Simulation summary

At the r2SCAN+rVV10 shifted to the HSE06 gap level, rhombohedral K2HgGeBr6 in R3 shows an ordinary refractive index at 589 nm of 4.23 and a nc(589 nm) of 3.80. According to DFT-HSE06, triclinic LiMn(CO3)2 in P-1 has a calculated minimum vertical gap between the valence and conduction bands of 3.05 eV. According to r2SCAN+U shifted to the HSE06 gap, K4Mn2O7 in C2/m has a photon energy hν at the 1 per micron onset of direct absorption of 3.12 eV, a calculated absorption onset energy minus bandgap of 0.05 eV, a photon energy hν at the 10 per micron onset of direct absorption of 4.02 eV, a direct absorption coefficient at 589 nm of 0.00 per μm and an ideal solar cell efficiency for a 0.5 μm thick absorber with direct absorption only of 2.1 %. At the r2SCAN+rVV10 level, rhombohedral Y2BiSe in R-3m shows an Y–Se nearest-neighbor distance of 2.94 Å and an Y–Bi nearest-neighbor distance of 3.09 Å. According to r2SCAN+rVV10 shifted to the HSE06 gap, monoclinic In(TeO3)F in P21/c has a refractive index extrapolated to infinite wavelength of 1.94, a high-frequency dielectric constant ε∞ of 3.74, an optical constant n at 589 nm of 1.98, a long-wavelength birefringence of 0.139, a birefringence at 589 nm of 0.155 and an Abbe no. of 30. At the DFT-r2SCAN level, tetragonal YNi2Sn3 in I4/mmm shows a mean atoms-in-molecules (AIM) charge on Y of 1.72 e, a mean atoms-in-molecules (AIM) charge on Ni of -0.66 e and a mean atoms-in-molecules (AIM) charge on Sn of -0.13 e. According to DFT-r2SCAN, Ti2NbRu3 in P4/mmm has a compression modulus of 238 GPa. At the DFT-r2SCAN level, trigonal RbNaGeF6 in P312 shows an atomic volume of 17.3 Å³/atom. According to DFT-HSE06, tetragonal Ca2IClF2 in P4mm has a calculated band gap Eg of 5.11 eV. At the DFT-r2SCAN level, orthorhombic ErSi2 (erbium disilicide) in Cmcm shows an optical absorption per unit volume of a small spherical particle in water between 400 and 700 nm of 16 μm²/μm³ and an optical absorption per unit volume of a small spherical particle in water between 700 and 1350 nm of 6.9 μm²/μm³. At the r2SCAN+rVV10 level, triclinic (C10H6)(C8H4N2) in P-1 shows a C44 of 16.6 GPa, a C55 of 9.1 GPa, a C66 of 10.8 GPa, a C14 of -3.7 GPa, a C15 of 3.2 GPa and a C16 of -1.4 GPa. At the r2SCAN+rVV10 level, monoclinic Na3Mg2PaTe6 in C2/m shows a mean atoms-in-molecules (AIM) charge on Na of 0.85 e, a mean atoms-in-molecules (AIM) charge on Mg of 1.65 e, a mean atoms-in-molecules (AIM) charge on Pa of 1.96 e and a mean atoms-in-molecules (AIM) charge on Te of -1.30 e.